compound  theory  electron effective mass m* [m_0]
wurtzite AlP  LAK  0.34